Computed values

Compound	Symmetry	Case	Theory	Surface energy [J m⁻²]
monoclinic TiGeSi	C2/c	(100) face, 4.2 Å film	DFT (PBEsol)	1.64